DFT results

TaIr₆Ga (Fm3̄m, #225)
functional: r²SCAN
total magnetic moment per atom: 0.00 μB per atom

HfNF (P21/m)
functional: r²SCAN
total magnetic moment per atom: 0.00 μB per atom

KPaN₂ (R3̄m, #166)
functional: r²SCAN
total magnetic moment per atom: 0.00 μB per atom

Zr₃W₂GaC₄ (P6₃/mmc, #194)
functional: r²SCAN
total magnetic moment per atom: 0.00 μB per atom

calcium ferrite-type CaAl₂O₄ (Pnma, #62)
functional: r²SCAN
total magnetic moment per atom: 0.00 μB per atom

ScZrTiRu₃ (P4mm, #99)
functional: r²SCAN
total magnetic moment per atom: 0.00 μB per atom

CaPdO3 (Pnma)
functional: r²SCAN
total magnetic moment per atom: 0.00 μB per atom

BeGeN₂ (Pna2₁, #33)
functional: r²SCAN+rVV10
total magnetic moment per atom: 0.00 μB per atom

coesite (silica)
functional: r²SCAN
total magnetic moment per atom: 0.00 μB per atom

WTeO6 (R-3)
functional: r²SCAN+rVV10
total magnetic moment per atom: 0.00 μB per atom

Ti₂Ga (I4/mmm, #139)
functional: r²SCAN
total magnetic moment per atom: 0.00 μB per atom

TlY₂Ta₃O₁₂ (P2/c, #13)
functional: r²SCAN
total magnetic moment per atom: 0.00 μB per atom

YPaC₂ (I4₁/amd, #141)
functional: r²SCAN
total magnetic moment per atom: 0.00 μB per atom

Th₂Zr₂Ir (I4/mmm, #139)
functional: r²SCAN
total magnetic moment per atom: 0.00 μB per atom

RaLaFe₂O₅ (Pmm2, #25)
functional: r²SCAN
total magnetic moment per atom: 0.00 μB per atom

normal spinel magnesium orthostannate (Fd3̄m, #227)
functional: r²SCAN
total magnetic moment per atom: 0.00 μB per atom